{"formula": "Mg10CdPb", "sg": "P-62m", "case": "(10-10) surface, 4.8 Å film", "xc": "PBEsol", "remark": "doubtful", "density of states within about 0.2 eV of the Fermi level [states/eV per atom]": 0.703}
{"formula": "Zr4C3N", "sg": "R-3m", "xc": "PET-OMAD-S (machine-learned potential)", "volume [Å³ per atom]": 12.5}
{"formula": "CaSiTe3", "sg": "R3m", "case": "two-dimensional crystal, 1-layer-thick film", "xc": "rev-vdW-DF2", "remark": "doubtful", "work function [eV]": 4.97}
{"formula": "Na2CdSi (sodium cadmium silicide)", "sg": "F-43m", "case": "(110)-oriented surface, 12.3 Å thick film", "xc": "PBE", "remark": "doubtful", "density of states within about 0.2 eV of the Fermi level [states/eV per atom]": 0.072}
{"formula": "ThCr2Si2-type BaRh2As2", "sg": "I4/mmm", "xc": "PET-MAD-S 1.6 (machine-learned potential)", "energy of formation [eV per atom]": -0.95}
{"formula": "TiO2", "sg": "P6222", "case": "neutral O vacancy, 27-atom cell", "xc": "PBEsol", "mean outward shift of the defect site's first shell of neighbours [Å]": -0.162, "largest shift of a host atom [Å]": 0.342}
{"formula": "InGaAlP3 (indium gallium aluminum phosphide)", "sg": "C222_1", "case": "Cd_Ga defect, on 1 of 4 sublattice sites", "xc": "PBE", "calculated widest gap near the Fermi level [eV]": 1.444, "calculated gap between filled and empty levels [eV]": 0.000}
{"formula": "Hf2Ta2NbC5 (hafnium tantalum niobium carbide)", "sg": "Cm", "case": "Hf_Ta[0] defect (site 1 of 2), 30-atom simulation cell", "xc": "r2SCAN", "density of states within about 0.4 eV of the Fermi level [states/eV per atom]": 0.251}
{"formula": "ordered GaSe0.75S0.25", "case": "Cd_Ga defect (site 4 of 4) in a sheet, on 1 of 16 sublattice sites", "xc": "SCAN", "net spin moment of the cell [μB]": 1, "largest spin moment on one atom [μB]": 0.134}
{"formula": "Al2O3 (aluminum oxide)", "sg": "R3m", "case": "V_Al[0] defect (5-fold site), 35-atom simulation cell", "xc": "r2SCAN+D3(BJ)", "net spin moment of the cell [μB]": 3, "largest spin moment on one atom [μB]": 0.520}
{"formula": "trigonal Te", "sg": "P3121", "case": "(0001) surface, 8.0 Å film", "xc": "r2SCAN", "surface energy [J/m²]": 0.55}
{"formula": "intermetallic LiPd7", "sg": "Fm-3m", "case": "Ga_Li defect, on 1 of 4 sublattice sites", "xc": "PBE", "remark": "doubtful: it includes the strain energy of another functional's geometry", "substitution energy [eV]": -0.46}
{"formula": "HfSn2S5Se", "sg": "P3m1", "case": "P substituting for Se, 1 in 4", "xc": "PBE+D3(BJ)", "substitution energy [eV]": 1.72}
{"formula": "(11-20) NaSbSSe surface", "sg": "R3m", "case": "8.1 Å thick film", "xc": "PBE", "mean distance to the nearest neighbour [Å]": 2.586, "distance between the film's outermost nuclei [Å]": 6.403, "shortest distance between two atoms [Å]": 2.457}
{"formula": "ZrSn3S4Se4", "sg": "P3m1", "case": "Sb_S defect (site 1 of 4), on 1 of 12 sublattice sites", "xc": "PBE+D3(BJ)", "remark": "doubtful: the moment doesn't fit the electron count, so bands are partly filled on this k-mesh", "calculated gap between filled and empty levels [eV]": 0.000}
{"formula": "(11-20) Ca2NCl surface", "sg": "P-3m1", "case": "3.6 Å thick film", "xc": "PBE", "electron affinity [eV]": 1.89}
{"formula": "(0001) hexagonal diamond Si surface", "case": "H-terminated 9.5 Å slab", "observed": "bulk Si (phase not stated): smallest direct gap 3.4 eV (4 K)", "xc": "HSE06@PBE", "calculated smallest direct gap [eV]": 2.180}
{"formula": "YScSi2O7", "sg": "C2", "case": "Li_i[0] defect, 33-atom simulation cell, with respect to the elemental phases", "xc": "PBEsol", "remark": "doubtful: it includes the strain energy of another functional's geometry", "defect formation energy [eV]": 1.41}
{"formula": "(11-20) LiCrSSe surface", "sg": "R3m", "case": "7.2 Å thick film", "xc": "PBE", "electron affinity [eV]": 4.56}
{"formula": "(101) ordered Cs0.5K0.5 surface", "sg": "P4/mmm", "case": "11.7 Å thick film", "xc": "PBEsol+D3(BJ)", "work function [eV]": 2.25}
{"formula": "ordered Si0.5Ge0.5", "sg": "Pm", "case": "Al_Si defect (site 4 of 4), on 1 of 16 sublattice sites", "xc": "optB88-vdW", "remark": "doubtful: it includes the strain energy of another functional's geometry", "substitution energy [eV]": 0.23}
{"formula": "(010) intermetallic TiMo surface", "sg": "Cmmm", "case": "7.0 Å thick film", "xc": "PBEsol", "remark": "doubtful: it includes the strain energy of another functional's geometry", "surface energy [J/m²]": 2.54}
{"formula": "CdInAlO4", "sg": "Imma", "case": "N substituting for O (next to 1 Al, 1 Cd and 2 In), 1 in 16", "xc": "HSE03", "calculated gap between filled and empty levels [eV]": 0.000, "net spin moment of the cell [μB]": 1, "largest spin moment on one atom [μB]": 0.511}
{"formula": "ordered Sn0.5Si1.5GeC", "sg": "Pm", "xc": "PBE", "density of states within about 0.4 eV of the Fermi level [states/eV per atom]": 0.071}